Calculated properties

We ran PBE+D3 on ordered In0.75Al0.125Ga0.125P in No. 1 and found that its hole mass (harmonic mean over directions) is 0.188 m_e.
We ran LDA on ordered CdS0.5Te0.25Se0.25 in No. 121 and found that its hole mass (harmonic mean over directions) is 0.187 m_e, its shear modulus (Hill average) is 15.58 GPa, its Young's modulus (Hill average) is 43.03 GPa, its highest zone-centre vibration of the computed cell is 284.6 cm⁻¹, its Poisson's ratio (Hill average) is 0.381 and its longitudinal speed of sound in a polycrystal is 3.825 km/s.
When MnBi2Se2Te2 in No. 166 is calculated with PBE+D3(BJ), the hole mass (harmonic mean over directions) is 0.110 m_e and the largest spin moment on one atom is 4.270 μB.
When BaCaH4Ge2O8 in I-4 is calculated with GGA-PBEsol (remark: doubtful), the hole mass (harmonic mean over directions) is 2.898 m_e.